First-principles data

When the reaction O-H* + Si(OEt)4 + H2O → O-Si(OEt)3* + EtOH + H2O (first ligand exchange) on (101)-oriented alpha-cristobalite SiO₂ with a silanol number of 4.9 OH/nm2 (all single silanols) (1.63 nm² cell) is calculated with r2SCAN+rVV10, the final-state Si–O bond length (new bond) is 1.62 Å.
We ran LC-ωPBE-D3(BJ)/SMD//B3LYP-D4 on the aqueous cleavage of the Ge-O bond of Ge(GeH3)2(OH)-OGeH3 (a cluster model of germanium's native oxide) by water (3 further explicit waters, in pure water, direct path with no adduct) (remark: this method missed its lab check; the change with temperature is unreliable) and found that its base-10 logarithm of the per-bond Eyring rate (s⁻¹) in neat water at 80 °C is -2.6 and its base-10 logarithm of the per-bond Eyring rate (s⁻¹) in neat water at 160 °C is -1.5.
When the formation of CH₃N(CH₃)SiH₂SiH₂Cl from SiH₃N(CH₃)₂ and SiHCl via gas-phase insertion is calculated with PBE0-D3(BJ)//ωB97X-D3(BJ), the H(products) − H(reactants) at 298 K is -202.6 kJ/mol.
We ran LAK on r2SCAN geometries on a Ga atom (bonded to 5 O; 2.44 Å from the defect) at an O vacancy (charge +2; the missing O was bonded to 1 In and 2 Ga; nearest metals In at 2.4 Å, Ga at 2.4 Å, Zn at 2.7 Å, Zn at 2.8 Å and Zn at 3.0 Å) in amorphous 1:2:1 indium-gallium-zinc oxide (remark: such values missed their lab check; a learned potential made the glass) and found that its ⁷¹Ga NMR quadrupolar coupling parameter C_Q is -37.6 MHz.